DFT results

Sn$_{4}$Se$_{5}$S [#12] by r²SCAN+rVV10 -> calculated band gap 0.00 eV
In$_{6}$IrO$_{12}$ [#148] by HSE -> calculated band gap 1.88 eV
K5SnBi3 [P21/c] by HSE -> calculated band gap 0.46 eV
C$_{6}$H$_{2}$Br$_{2}$N$_{2}$O [#19] by r²SCAN+rVV10 -> calculated band gap 2.01 eV
CaCdSi$_{2}$O$_{6}$ [#2] by HSE -> calculated band gap 5.32 eV
Yb$_{6}$Cu$_{16}$Al$_{7}$ [#225] by r²SCAN -> calculated band gap 0.00 eV
Bi$_{4}$MnSe$_{7}$ [#8] by HSE -> calculated band gap 1.31 eV
Zr$_{6}$Ge$_{2}$B [#189] by r²SCAN -> calculated band gap 0.00 eV
Ag$_{2}$CoF$_{4}$ [#61] by HSE -> calculated band gap 2.23 eV
BaPt2GeSi [P4/nmm] by HSE -> calculated band gap 0.00 eV
DyTmO2(OH)2 [Pm] by HSE (remark: 4f levels left out) -> calculated band gap 5.70 eV
Ca$_{2}$HgUS$_{6}$ [#146] by HSE -> calculated band gap 2.37 eV
KTaTeO6 [P-31c] by HSE -> calculated band gap 4.13 eV
V$_{8}$CrMn$_{2}$ [#12] by r²SCAN -> calculated band gap 0.00 eV
Nb$_{3}$NiB$_{7}$ [#63] by r²SCAN -> calculated band gap 0.00 eV
K$_{6}$H$_{2}$I$_{3}$Br [#12] by r²SCAN+rVV10 -> calculated band gap 4.17 eV